Simulation summary

| compound | space group | system | theory | remark | result |
|---|---|---|---|---|---|
| ZrSn₂S₃Se₃ | - | freestanding sheet, on the lattice of TiSn2S3Se3 | DFT (LDA) | doubtful: the gap is so narrow that the bands may be inverted | orientationally averaged effective hole mass (harmonic average) 0.194 m₀ |
| pyrite-type MgTe2 | Pa-3 | +1.5% biaxial strain in the (111) plane | DFT (r2SCAN) | - | orientationally averaged effective hole mass (harmonic average) 0.590 m₀; strain-induced change in total energy 3.404 meV atom⁻¹; ⟨σ∥⟩ (tension positive) 1.227 GPa |
| Cd2Zn3S4Se | R3m | at 1 GPa | DFT (PBEsol) | - | orientationally averaged effective hole mass (harmonic average) 0.303 m₀ |
| orthorhombic KLaTi₂O₆ | Pmm2 | - | DFT (PBE) | doubtful | orientationally averaged effective hole mass (harmonic average) 1.356 m₀ |
| cubic RbCdF₃ | Pm3̄m | +0.75% shear strain between [001] and [110] | TPSS | doubtful | orientationally averaged effective hole mass (harmonic average) 1.037 m₀ |
| KAlHf2O6 | Amm2 | - | DFT (LDA) | doubtful | orientationally averaged effective hole mass (harmonic average) 2.049 m₀ |
| tetragonal LiGaO₂ | I4₁/amd | - | DFT (PBEsol) | - | orientationally averaged effective hole mass (harmonic average) 1.398 m₀ |
| Cu2PbO2 | C2/c | - | DFT (r2SCAN) | doubtful | orientationally averaged effective hole mass (harmonic average) 1.764 m₀ |
| monoclinic In₂GaAlO₆ | Cm | - | DFT (PBE) | doubtful | orientationally averaged effective hole mass (harmonic average) 3.590 m₀ |
| trigonal ScGe₂SbTe₅ | P3m1 | - | DFT (r2SCAN) | - | orientationally averaged effective hole mass (harmonic average) 0.083 m₀ |
| orthorhombic AlB₃N₄ | Imm2 | at 1.5 GPa | GLLB-SC | doubtful | orientationally averaged effective hole mass (harmonic average) 1.304 m₀ |
| PbZrO3 | I4/m | - | r²SCAN+rVV10 | - | orientationally averaged effective hole mass (harmonic average) 1.105 m₀ |
| trigonal ordered Mg₀.₅Cd₀.₅Te | P3m1 | +0.75% biaxial strain in the (0001) plane | PBE+SOC | - | orientationally averaged effective hole mass (harmonic average) 0.292 m₀ |
| rhombohedral ZrNCl | R3̄m | - | DFT (r2SCAN) | - | orientationally averaged effective hole mass (harmonic average) 0.962 m₀ |
| SnGe4STe4 | R3m | - | DFT (r2SCAN) | - | orientationally averaged effective hole mass (harmonic average) 0.228 m₀ |
| AlGaO3 | R3c | +3.6% biaxial strain in the (0001) plane, other dimensions held | WC | - | orientationally averaged effective hole mass (harmonic average) 1.862 m₀ |